DFT results

At the DFT-r2SCAN level, the (110) surface of TlGa15As16 (I-43m) shows a surface formation energy of 0.67 J/m².

According to DFT-r2SCAN, the (012) surface of CoWTe4 (Pmn21) has a surface formation energy of 0.12 J/m².

According to DFT-r2SCAN, rhombohedral Re₃WZr₂(12-32) (R-3m) has a surface formation energy of 3.13 J/m².

At the DFT-r2SCAN level, the (102) surface of TiW2Au (P42/mmc) shows a surface formation energy of 2.50 J/m².

At the r2SCAN+rVV10 level, monoclinic Zn₂CdSe₃(101) (Cc) shows a surface formation energy of 0.52 J/m².

According to DFT-r2SCAN, hexagonal Pt₇Ta(10-10) (P-6m2) has a surface formation energy of 1.66 J/m².

At the DFT-r2SCAN level, cubic CdCu₄Zr(331) (F-43m) shows a surface formation energy of 1.89 J/m².

At the DFT-r2SCAN level, the (111) surface of Ag2O (Fd-3m) shows a surface formation energy of 0.40 J/m².

At the DFT-r2SCAN level, trigonal Sn₃Ti₂HfB₂O₉N₂(0001) (P312) shows a surface formation energy of 0.03 J/m².

According to DFT-r2SCAN, tetragonal Bi₈Ag₇RbF₃₂(110) (P4/mmm) has a surface formation energy of 0.67 J/m².

At the DFT-r2SCAN level, tetragonal ReCaO₄(118) (I4₁/a) shows a surface formation energy of 0.68 J/m².

According to DFT-r2SCAN, the (111) surface of Ti3TaIr2O (Fd-3m) has a surface formation energy of 2.44 J/m².

At the DFT-r2SCAN level, orthorhombic NaHfO₅As(011) (Pna2₁) (remark: perhaps lowered by a distortion) shows a surface formation energy of 0.94 J/m².

According to DFT-r2SCAN, monoclinic Ga₂In₄O₉(010) (C2/c) has a surface formation energy of 1.19 J/m².

At the DFT-PBEsol level, orthorhombic SnCa(010) (Cmcm) shows a surface formation energy of 0.45 J/m².

According to DFT-r2SCAN, the (111) surface of Ca2Sb2O7 (Fd-3m) (remark: may be polar) has a surface formation energy of 1.69 J/m².

According to r2SCAN+rVV10, tetragonal AlGaCu₂Te₄(102) (I-4) has a surface formation energy of 0.56 J/m².

According to DFT-r2SCAN, orthorhombic ZrHf₅N₄(001) (Pmmm) has a surface formation energy of 1.74 J/m².

At the DFT-r2SCAN level, hexagonal Cu₂ZrScAs₃(10-10) (P6₃mc) shows a surface formation energy of 0.83 J/m².

At the DFT-PBEsol level, orthorhombic PtIr₂Cs₂Ge₃(010) (Cmcm) shows a surface formation energy of 0.13 J/m².

According to DFT-PBEsol, hexagonal Sc₂B₃C(0001) (P6/mmm) has a surface formation energy of 3.24 J/m².

According to DFT-r2SCAN, cubic ZnNiAs(111) (P-43m) (no spin) has a surface formation energy of 0.94 J/m².

At the r2SCAN+rVV10 level, orthorhombic GeS₂(011) (Fdd2) shows a surface formation energy of 0.29 J/m².

According to r2SCAN+rVV10, hexagonal Ga₂Ta₂C(10-11) (P6₃/mmc) has a surface formation energy of 2.16 J/m².